First-principles data

Calculations on Ru2GaAl2 in I4mm with r²SCAN yield a phonon-limited resistivity at 300 K along the most conductive direction (r2SCAN) of 8.28 uOhm cm, a r2SCAN electrical resistivity anisotropy ratio (max/min) of 3.28, a phonon-limited resistivity at 77 K from the Ziman formula (r2SCAN) of 1.33 uOhm cm, a r2SCAN phonon-limited TCR at 300 K of 0.383 % per K, a Drude transport lifetime τtr at T = 300 K of 24.9 fs and a r2SCAN plasma frequency of 4.27 eV.
Calculations on YbHgSn in P63mc with r²SCAN yield a phonon-limited resistivity at 300 K along the most conductive direction (r2SCAN) of 33.55 uOhm cm, a r2SCAN electrical resistivity anisotropy ratio (max/min) of 2.29, a phonon-limited electrical resistivity at 77 K from the Ziman formula of 9.23 uOhm cm, a r2SCAN phonon-limited TCR at 300 K of 0.341 % per K, a Drude mean free time of electrons at 300 K from the r2SCAN functional of 24.2 fs and a r2SCAN plasma frequency of 2.21 eV.
Calculations on NiPdBe2 in P4/mmm with r²SCAN yield a phonon-limited resistivity at 300 K along the most conductive direction (r2SCAN) of 6.58 uOhm cm, a r2SCAN electrical resistivity anisotropy ratio (max/min) of 1.51, a phonon-limited resistivity at 77 K from the Ziman formula (r2SCAN) of 0.79 uOhm cm, a r2SCAN phonon-limited TCR at 300 K of 0.42 % per K, a Drude mean free time of electrons at 300 K from the r2SCAN functional of 17.6 fs and a r2SCAN plasma frequency of 6.13 eV.
With r²SCAN, we obtain for AlRh2Mg in No. 225 a phonon-limited resistivity at 300 K along the most conductive direction (r2SCAN) of 2.83 uOhm cm, a r2SCAN electrical resistivity anisotropy ratio (max/min) of 1, a phonon-limited electrical resistivity at 77 K from the Ziman formula of 0.36 uOhm cm, a r2SCAN phonon-limited TCR at 300 K of 0.38 % per K, a Drude mean free time of electrons at 300 K from the r2SCAN functional of 43.9 fs and a r2SCAN plasma frequency of 6.28 eV.
Calculations on CoZr6Sb2 in No. 189 with r²SCAN yield a phonon-limited resistivity at 300 K along the most conductive direction (r2SCAN) of 26.62 uOhm cm.
Calculations on LaCuIn in P-62m with r²SCAN yield a phonon-limited resistivity at 300 K along the most conductive direction (r2SCAN) of 53.98 uOhm cm.
Calculations on B2 RuTi with r²SCAN yield a phonon-limited resistivity at 300 K along the most conductive direction (r2SCAN) of 5.21 uOhm cm, a r2SCAN electrical resistivity anisotropy ratio (max/min) of 1, a phonon-limited electrical resistivity at 77 K from the Ziman formula of 0.47 uOhm cm, a r2SCAN phonon-limited TCR at 300 K of 0.40 % per K, a Drude mean free time of electrons at 300 K from the r2SCAN functional of 42.0 fs and a r2SCAN plasma frequency of 4.73 eV.
Calculations on La2CF in P-3m1 with r²SCAN yield a phonon-limited resistivity at 300 K along the most conductive direction (r2SCAN) of 126.98 uOhm cm, a r2SCAN electrical resistivity anisotropy ratio (max/min) of 4.22, a phonon-limited resistivity at 77 K from the Ziman formula (r2SCAN) of 24.20 uOhm cm, a r2SCAN phonon-limited TCR at 300 K of 0.38 % per K, a Drude mean free time of electrons at 300 K from the r2SCAN functional of 8.2 fs and a r2SCAN plasma frequency of 1.87 eV.
Calculations on CrB-type PtTh with r²SCAN yield a phonon-limited resistivity at 300 K along the most conductive direction (r2SCAN) of 13.79 uOhm cm, a r2SCAN electrical resistivity anisotropy ratio (max/min) of 1.22, a phonon-limited resistivity at 77 K from the Ziman formula (r2SCAN) of 3.26 uOhm cm, a r2SCAN phonon-limited TCR at 300 K of 0.34 % per K, a Drude mean free time of electrons at 300 K from the r2SCAN functional of 12.6 fs and a r2SCAN plasma frequency of 5.13 eV.
Calculations on Ga8LaCa3 in No. 191 with r²SCAN yield a phonon-limited resistivity at 300 K along the most conductive direction (r2SCAN) of 46.15 uOhm cm, a r2SCAN electrical resistivity anisotropy ratio (max/min) of 1.02, a phonon-limited resistivity at 77 K from the Ziman formula (r2SCAN) of 8.87 uOhm cm, a r2SCAN phonon-limited TCR at 300 K of 0.351 % per K, a Drude mean free time of electrons at 300 K from the r2SCAN functional of 10.9 fs and a r2SCAN plasma frequency of 3.11 eV.
Calculations on InZr2C MAX phase with r²SCAN yield a phonon-limited resistivity at 300 K along the most conductive direction (r2SCAN) of 11.35 uOhm cm, a r2SCAN electrical resistivity anisotropy ratio (max/min) of 5.58, a phonon-limited resistivity at 77 K from the Ziman formula (r2SCAN) of 2.12 uOhm cm, a r2SCAN phonon-limited TCR at 300 K of 0.392 % per K, a Drude mean free time of electrons at 300 K from the r2SCAN functional of 21.3 fs and a r2SCAN plasma frequency of 3.84 eV.
Calculations on Sn3InBa4 in No. 25 with r²SCAN yield a phonon-limited resistivity at 300 K along the most conductive direction (r2SCAN) of 58.10 uOhm cm.
With r²SCAN, we obtain for TiGeTe in No. 129 a phonon-limited resistivity at 300 K along the most conductive direction (r2SCAN) of 13.47 uOhm cm, a r2SCAN electrical resistivity anisotropy ratio (max/min) of 14.35, a phonon-limited resistivity at 77 K from the Ziman formula (r2SCAN) of 2.41 uOhm cm, a r2SCAN phonon-limited TCR at 300 K of 0.379 % per K, a Drude mean free time of electrons at 300 K from the r2SCAN functional of 24.8 fs and a r2SCAN plasma frequency of 3.18 eV.
With r²SCAN, we obtain for V2Y3N6 in No. 139 a phonon-limited resistivity at 300 K along the most conductive direction (r2SCAN) of 40.55 uOhm cm, a r2SCAN electrical resistivity anisotropy ratio (max/min) of 11.23, a phonon-limited resistivity at 77 K from the Ziman formula (r2SCAN) of 5.62 uOhm cm, a r2SCAN phonon-limited TCR at 300 K of 0.438 % per K, a Drude mean free time of electrons at 300 K from the r2SCAN functional of 10.3 fs and a r2SCAN plasma frequency of 2.85 eV.
Calculations on cubic perovskite NiCaH3 with r²SCAN yield a phonon-limited resistivity at 300 K along the most conductive direction (r2SCAN) of 2.64 uOhm cm, a r2SCAN electrical resistivity anisotropy ratio (max/min) of 1, a phonon-limited electrical resistivity at 77 K from the Ziman formula of 0.13 uOhm cm, a r2SCAN phonon-limited TCR at 300 K of 0.80 % per K, a Drude mean free time of electrons at 300 K from the r2SCAN functional of 67.9 fs and a r2SCAN plasma frequency of 5.23 eV.
Calculations on Ti2GaC MAX phase in P63/mmc with r²SCAN yield a phonon-limited resistivity at 300 K along the most conductive direction (r2SCAN) of 10.79 uOhm cm, a r2SCAN electrical resistivity anisotropy ratio (max/min) of 4.92, a phonon-limited resistivity at 77 K from the Ziman formula (r2SCAN) of 1.55 uOhm cm, a r2SCAN phonon-limited TCR at 300 K of 0.419 % per K, a Drude mean free time of electrons at 300 K from the r2SCAN functional of 22.3 fs and a r2SCAN plasma frequency of 3.87 eV.
Calculations on rock-salt TiN in Fm-3m with r²SCAN yield a phonon-limited resistivity at 300 K along the most conductive direction (r2SCAN) of 16.48 uOhm cm, a r2SCAN electrical resistivity anisotropy ratio (max/min) of 1, a phonon-limited electrical resistivity at 77 K from the Ziman formula of 1.19 uOhm cm, a r2SCAN phonon-limited TCR at 300 K of 0.43 % per K, a Drude mean free time of electrons at 300 K from the r2SCAN functional of 4.8 fs and a r2SCAN plasma frequency of 7.86 eV. Experimentally, it has a plasma energy of 7 eV.
Calculations on Co2KAs2 in No. 139 with r²SCAN yield a phonon-limited resistivity at 300 K along the most conductive direction (r2SCAN) of 16.50 uOhm cm.
Calculations on Au2SrRbSb2 in No. 164 with r²SCAN yield a phonon-limited resistivity at 300 K along the most conductive direction (r2SCAN) of 13.68 uOhm cm, a r2SCAN electrical resistivity anisotropy ratio (max/min) of 2001.27, a phonon-limited resistivity at 77 K from the Ziman formula (r2SCAN) of 4.19 uOhm cm, a r2SCAN phonon-limited TCR at 300 K of 0.35 % per K, a Drude mean free time of electrons at 300 K from the r2SCAN functional of 19.2 fs and a r2SCAN plasma frequency of 3.52 eV.
With r²SCAN, we obtain for Th2BeAlSi2 in Imm2 a phonon-limited resistivity at 300 K along the most conductive direction (r2SCAN) of 17.09 uOhm cm, a r2SCAN electrical resistivity anisotropy ratio (max/min) of 1.59, a phonon-limited resistivity at 77 K from the Ziman formula (r2SCAN) of 2.61 uOhm cm, a relative temperature coefficient of the electron-phonon resistivity, d(ln ρ)/dT, at 300 K of 0.39 % per K, a Drude mean free time of electrons at 300 K from the r2SCAN functional of 16.0 fs and a r2SCAN plasma frequency of 3.91 eV.
Calculations on NiLaSi in No. 109 with r²SCAN yield a phonon-limited resistivity at 300 K along the most conductive direction (r2SCAN) of 101.52 uOhm cm, a r2SCAN electrical resistivity anisotropy ratio (max/min) of 1.62, a phonon-limited resistivity at 77 K from the Ziman formula (r2SCAN) of 18.94 uOhm cm, a r2SCAN phonon-limited TCR at 300 K of 0.36 % per K, a Drude mean free time of electrons at 300 K from the r2SCAN functional of 5.7 fs and a r2SCAN plasma frequency of 2.70 eV.
With r²SCAN, we obtain for Ga2NbZr3 in No. 164 a phonon-limited resistivity at 300 K along the most conductive direction (r2SCAN) of 45.53 uOhm cm, a r2SCAN electrical resistivity anisotropy ratio (max/min) of 2, a phonon-limited resistivity at 77 K from the Ziman formula (r2SCAN) of 11.18 uOhm cm, a r2SCAN phonon-limited TCR at 300 K of 0.357 % per K, a Drude mean free time of electrons at 300 K from the r2SCAN functional of 6.7 fs and a r2SCAN plasma frequency of 3.26 eV.
With r²SCAN, we obtain for Ca2Cu2Ga in Immm a phonon-limited resistivity at 300 K along the most conductive direction (r2SCAN) of 11.41 uOhm cm, a r2SCAN electrical resistivity anisotropy ratio (max/min) of 4.4, a phonon-limited resistivity at 77 K from the Ziman formula (r2SCAN) of 3.52 uOhm cm, a r2SCAN phonon-limited TCR at 300 K of 0.352 % per K, a Drude mean free time of electrons at 300 K from the r2SCAN functional of 12.6 fs and a r2SCAN plasma frequency of 4.46 eV.
With r²SCAN, we obtain for Al3NiMgCa in No. 63 a phonon-limited resistivity at 300 K along the most conductive direction (r2SCAN) of 7.75 uOhm cm, a r2SCAN electrical resistivity anisotropy ratio (max/min) of 2.98, a phonon-limited electrical resistivity at 77 K from the Ziman formula of 1.59 uOhm cm, a r2SCAN phonon-limited TCR at 300 K of 0.382 % per K, a Drude mean free time of electrons at 300 K from the r2SCAN functional of 17.5 fs and a r2SCAN plasma frequency of 4.55 eV.
Calculations on InAg2Lu in No. 225 with r²SCAN yield a phonon-limited resistivity at 300 K along the most conductive direction (r2SCAN) of 18.13 uOhm cm, a r2SCAN electrical resistivity anisotropy ratio (max/min) of 1, a phonon-limited resistivity at 77 K from the Ziman formula (r2SCAN) of 4.02 uOhm cm, a r2SCAN phonon-limited TCR at 300 K of 0.341 % per K, a Drude mean free time of electrons at 300 K from the r2SCAN functional of 10.2 fs and a r2SCAN plasma frequency of 5.16 eV.
With r²SCAN, we obtain for MoTaAs2 in No. 187 a phonon-limited resistivity at 300 K along the most conductive direction (r2SCAN) of 17.34 uOhm cm, a r2SCAN electrical resistivity anisotropy ratio (max/min) of 1.53, a phonon-limited resistivity at 77 K from the Ziman formula (r2SCAN) of 3.22 uOhm cm, a r2SCAN phonon-limited TCR at 300 K of 0.369 % per K, a Drude mean free time of electrons at 300 K from the r2SCAN functional of 12.2 fs and a r2SCAN plasma frequency of 4.21 eV.
Calculations on Ti3N2 in No. 71 with r²SCAN yield a phonon-limited resistivity at 300 K along the most conductive direction (r2SCAN) of 16.11 uOhm cm, a r2SCAN electrical resistivity anisotropy ratio (max/min) of 2.85, a phonon-limited resistivity at 77 K from the Ziman formula (r2SCAN) of 2.10 uOhm cm, a r2SCAN phonon-limited TCR at 300 K of 0.446 % per K, a Drude mean free time of electrons at 300 K from the r2SCAN functional of 11.3 fs and a r2SCAN plasma frequency of 4.04 eV.
Calculations on LiCuSb in F-43m with r²SCAN yield a phonon-limited resistivity at 300 K along the most conductive direction (r2SCAN) of 8.20 uOhm cm, a r2SCAN electrical resistivity anisotropy ratio (max/min) of 1, a phonon-limited resistivity at 77 K from the Ziman formula (r2SCAN) of 1.28 uOhm cm, a r2SCAN phonon-limited TCR at 300 K of 0.367 % per K, a Drude mean free time of electrons at 300 K from the r2SCAN functional of 13.4 fs and a r2SCAN plasma frequency of 6.68 eV.
With r²SCAN, we obtain for TaGeAs in No. 129 a phonon-limited resistivity at 300 K along the most conductive direction (r2SCAN) of 42.60 uOhm cm.
With r²SCAN, we obtain for Al4NiCa in No. 63 a phonon-limited resistivity at 300 K along the most conductive direction (r2SCAN) of 8.12 uOhm cm, a r2SCAN electrical resistivity anisotropy ratio (max/min) of 2.77, a phonon-limited electrical resistivity at 77 K from the Ziman formula of 1.66 uOhm cm, a r2SCAN phonon-limited TCR at 300 K of 0.378 % per K, a Drude mean free time of electrons at 300 K from the r2SCAN functional of 13.9 fs and a r2SCAN plasma frequency of 5.25 eV.
With r²SCAN, we obtain for Ca2MgCd3 in P63/mmc a phonon-limited resistivity at 300 K along the most conductive direction (r2SCAN) of 16.47 uOhm cm, a r2SCAN electrical resistivity anisotropy ratio (max/min) of 1.17, a phonon-limited resistivity at 77 K from the Ziman formula (r2SCAN) of 3.36 uOhm cm, a r2SCAN phonon-limited TCR at 300 K of 0.35 % per K, a Drude transport lifetime τtr at T = 300 K of 14.4 fs and a r2SCAN plasma frequency of 4.43 eV.
Calculations on C15 CaPd2 in Fd-3m with r²SCAN yield a phonon-limited resistivity at 300 K along the most conductive direction (r2SCAN) of 21.31 uOhm cm, a r2SCAN electrical resistivity anisotropy ratio (max/min) of 1, a phonon-limited resistivity at 77 K from the Ziman formula (r2SCAN) of 4.36 uOhm cm, a r2SCAN phonon-limited TCR at 300 K of 0.346 % per K, a Drude mean free time of electrons at 300 K from the r2SCAN functional of 15.7 fs and a r2SCAN plasma frequency of 3.83 eV.